First-principles data

Task: estimate the HSE06 hybrid DFT result for α-Ca(BH4)2 (Fddd).
Answer: calculated bandgap 6.29 eV

Q: What does HSE06 hybrid DFT give for Ba1 N2 Ti1 (P4/nmm)?
A: The calculated bandgap is 1.72 eV.

Task: estimate the HSE06 hybrid DFT result for As1 Ge1 Pt1 (P21/c).
Answer: calculated bandgap 0.21 eV

Task: estimate the r2SCAN meta-GGA result for Cu3 Na1 Se2 (C2/m).
Answer: calculated bandgap 0.09 eV

Q: What does HSE06 hybrid DFT give for Cs1 F4 O1 V1 (P4)?
A: The calculated bandgap is 5.33 eV.

Q: What does r2SCAN+rVV10 give for chalcopyrite MnSiP2?
A: The calculated bandgap is 1.30 eV.

Task: estimate the HSE06 hybrid DFT result for Ag1 Nb1 O3 (P4mm).
Answer: calculated bandgap 2.78 eV
In the lab, Ag1 Nb1 O3 (phase not stated) shows a band gap of 2.7 eV.

Task: estimate the HSE06 hybrid DFT result for C4 Ca1 Cd1 N4 Se4 (C2).
Answer: calculated bandgap 3.51 eV

Q: What does DD-r2SCANH with spin-orbit coupling give for H2 Na1 P1 Se4 (Fdd2)?
A: The calculated bandgap is 2.77 eV.

Task: estimate the HSE06 hybrid DFT result for I1 In2 Li1 Te3 (Cm).
Answer: calculated bandgap 1.90 eV

Q: What does r2SCAN meta-GGA give for Ag1 Y1 (Pm-3m)?
A: The calculated bandgap is 0.00 eV.
Measurements on it find a band gap of 0 eV (B2 (CsCl type), a metal, no gap).

Q: What does DD-r2SCANH with spin-orbit coupling give for Cr3 Mn2 Si9 Zn1 (C2)?
A: The calculated bandgap is 0.55 eV.

Task: estimate the r2SCAN meta-GGA result for Cs2 Li1 S4 V1 (Fddd).
Answer: calculated bandgap 1.87 eV

Q: What does DFT (PBEsol) give for LaMgSiAs (P-3m1)?
A: The calculated bandgap is 0.00 eV.

Q: What does r2SCAN+rVV10 give for Br1 Cl1 Zr1 (P-6m2)?
A: The calculated bandgap is 0.72 eV.

Q: What does HSE06 hybrid DFT give for Cl2 O1 Pd2 (I41/amd)?
A: The calculated bandgap is 2.50 eV.